Calculated properties

r2SCAN+rVV10 run on a single Os adatom at a B step (with a triangular microfacet) of Os(0001) finished: distance to the nearest Os atom (at the step's foot) = 2.49 Å, Bader charge (at the step's foot) = -0.14 e, magnitude of its Hirshfeld spin moment (at the step's foot) = 0.67 μB